With RPBE, we obtain for the TiC(100)-supported Sn_6 cluster (bare support) (putative global minimum, unreacted with the surface) (remark: the same calculation in r2SCAN+rVV10 missed its lab check; a larger cell may hold a lower, longer shape) a binding energy per atom against isolated adatoms (positive if bound) of 0.85 eV, an energy to detach one atom as an isolated adatom of 0.76 eV, a binding energy per atom against free atoms (positive if bound) of 3.00 eV, an energy to split into adsorbed clusters of 4 and 2 atoms of 0.34 eV and an energy to split into adsorbed clusters of 3 and 3 atoms of 0.47 eV.
Calculations on the Sb_5 cluster on a 1T-HfS2 monolayer (putative global minimum, unreacted with the surface) with PBEsol (remark: the same calculation in r2SCAN+rVV10 missed its lab check) yield a binding energy per atom against isolated adatoms (positive if bound) of 1.66 eV, an energy to detach one atom as an isolated adatom of 1.64 eV, a binding energy per atom against free atoms (positive if bound) of 2.68 eV and an energy to split into adsorbed clusters of 3 and 2 atoms of 2.29 eV.
With PBEsol, we obtain for a supported Ni_6 cluster on a single layer of MoTe2 (putative global minimum, unreacted with the surface) (remark: the same calculation in r2SCAN+rVV10 missed its lab check; an atom lies within the surface; includes the cost of raising sunken adatoms to the surface; rests on an intact structure that is metastable against reacting with the surface) a binding energy per atom against isolated adatoms (positive if bound) of -0.56 eV and an energy to detach one atom as an isolated adatom of -0.12 eV.
With PBEsol, we obtain for Ti_5 on clean Si(100)-p(2×2) with buckled dimers (putative global minimum, unreacted with the surface) (remark: the same calculation in r2SCAN+rVV10 missed its lab check; an atom lies within the surface; the intact adatom is only metastable; a larger cell may hold a lower, longer shape; rests on an intact structure that is metastable against reacting with the surface; the flat form isn't level) a binding energy per atom against isolated adatoms (positive if bound) of -0.13 eV.
With RPBE, we obtain for the RuO2(110)-supported Re_3 cluster (bare support) (putative ground state, reactive adsorption included) (remark: the same calculation in r2SCAN+rVV10 missed its lab check; it reacts with the surface, and a lower structure may well be missing; the slab's magnetism may be an artefact) a binding energy per atom against isolated adatoms (positive if bound) of 0.22 eV, an energy per atom relative to the bulk metal of 0.34 eV and a binding energy per atom against free atoms (positive if bound) of 6.70 eV.
Calculations on a 4-atom Mo cluster on monolayer 1T-SnS2 (lowest form found, unreacted with the surface) with r2SCAN+rVV10 (remark: this method missed its lab check; rests on an intact structure that is metastable against reacting with the surface) yield a binding energy per atom against isolated adatoms (positive if bound) of -0.42 eV.
Calculations on In 3-atom cluster supported on TiN(111) with a complete NH layer occupying the next layer of N sites (putative global minimum, unreacted with the surface) with PBEsol (remark: the same calculation in r2SCAN+rVV10 missed its lab check; an idealized termination) yield a binding energy per atom against isolated adatoms (positive if bound) of -0.19 eV, an energy to detach one atom as an isolated adatom of -0.36 eV and a binding energy per atom against free atoms (positive if bound) of 1.91 eV.
Calculations on Fe 4-mer on monolayer hexagonal BN (putative global minimum, unreacted with the surface) with PBEsol (remark: the same calculation in r2SCAN+rVV10 missed its lab check) yield a binding energy per atom against isolated adatoms (positive if bound) of 2.13 eV, an energy to detach one atom as an isolated adatom of 2.66 eV, an energy per atom relative to the bulk metal of 2.96 eV, a binding energy per atom against free atoms (positive if bound) of 2.70 eV and an energy to split into adsorbed clusters of 2 and 2 atoms of 3.26 eV.
Calculations on the In_6 cluster on a 1T-PtSe2 monolayer (putative global minimum, unreacted with the surface) with PBEsol (remark: the same calculation in r2SCAN+rVV10 missed its lab check) yield a binding energy per atom against isolated adatoms (positive if bound) of 0.21 eV, an energy to detach one atom as an isolated adatom of 0.37 eV, a binding energy per atom against free atoms (positive if bound) of 2.11 eV, an energy to split into adsorbed clusters of 4 and 2 atoms of 0.61 eV and an energy to split into adsorbed clusters of 3 and 3 atoms of 0.65 eV.
Calculations on a supported Ta_6 cluster on a single layer of WS2 (putative global minimum, unreacted with the surface) with HSE06+D3(BJ)//r2SCAN+rVV10 (remark: the same calculation in r2SCAN+rVV10 missed its lab check; the intact adatom is only metastable; rests on an intact structure that is metastable against reacting with the surface) yield a binding energy per atom against isolated adatoms (positive if bound) of 3.20 eV.
With r2SCAN+rVV10, we obtain for In_3 on clean Ge(100)-p(2×2) with buckled dimers (putative global minimum, unreacted with the surface) (remark: this method missed its lab check; may include a change of the surface itself) a binding energy per atom against isolated adatoms (positive if bound) of 0.35 eV, an energy to detach one atom as an isolated adatom of 0.39 eV and a binding energy per atom against free atoms (positive if bound) of 2.88 eV.
With r2SCAN+rVV10, we obtain for a cluster of 6 Sb atoms on pristine, unpassivated wurtzite ZnO(10-10) (putative global minimum, unreacted with the surface) (remark: this method missed its lab check; a larger cell may hold a lower, longer shape; the flat form isn't level) a binding energy per atom against isolated adatoms (positive if bound) of 1.00 eV, an energy to detach one atom as an isolated adatom of 1.49 eV, a binding energy per atom against free atoms (positive if bound) of 2.81 eV, an energy to split into adsorbed clusters of 4 and 2 atoms of 0.59 eV and an energy to split into adsorbed clusters of 3 and 3 atoms of 1.07 eV.
With r2SCAN+rVV10, we obtain for a supported Sn_4 cluster on a single layer of MoSe2 (putative global minimum, unreacted with the surface) (remark: this method missed its lab check; a much lower form may have been missed; the heaped form may be barely stable, or a saddle; the flat form isn't level) a binding energy per atom against isolated adatoms (positive if bound) of 1.40 eV, an energy to detach one atom as an isolated adatom of 2.16 eV, a binding energy per atom against free atoms (positive if bound) of 2.52 eV and an energy to split into adsorbed clusters of 2 and 2 atoms of 2.43 eV.
With r2SCAN+rVV10, we obtain for Mn2 cluster on Al(111) (putative global minimum, unreacted with the surface) (remark: this method missed its lab check; rests on an intact structure that is metastable against reacting with the surface; its magnetic state differs between methods) a binding energy per atom against isolated adatoms (positive if bound) of 0.22 eV, an energy to detach one atom as an isolated adatom of 0.44 eV and a binding energy per atom against free atoms (positive if bound) of 2.36 eV.